Calculated properties

Crystal	System	Theory	Remark	Mean ICOHP of the intact back bonds to Si, Ti before the modification (surface Ti bonded to 3 H of the added atoms) [eV]	Mean ICOHP of the intact back bonds to Si, Ti after the modification (surface Ti bonded to 3 H of the added atoms) [eV]
rearranged form of bare C54-TiSi2(001), after adsorbing 15.3 H per nm²	1.57 nm² supercell	r2SCAN+rVV10	a rebuilt layer, which a real surface needn't reach; from a provisional projection	-1.90	-1.78